Simulation summary

According to HSE06 ΔSCF on r2SCAN geometries, Sn_{Cd} in zinc-blende cadmium(II) telluride (charge 0, atom: Cd with 4 Te at 2.83 to 2.84 Å, 4.7 Å from the defect) (remark: such values missed their lab check, which had only other elements) has a change in cadmium 3d binding energy from its perfect-crystal value of 0.00 eV.